Computed values

Ti3HfO8 (space group Cm), +2.4% biaxial strain in the (001) plane by DFT-PBE → CBM effective mass 0.76 mₑ
Ta2Mo3CN4 (space group P3m1) by PET-OMat-S (machine-learned potential) (remark: without LO-TO splitting) → highest phonon wavenumber at q = 0 (without LO–TO splitting) 696 cm-1
InB7N8 (space group Cmm2), at 4 GPa by rev-vdW-DF2 (remark: doubtful: the k-points may have missed a band edge, or a crossing of bands) → CBM effective mass 0.86 mₑ
Ba2SnTiO6 (space group Fm-3m) by DFT-PBEsol → cell volume per atom 13.4 Å³ per atom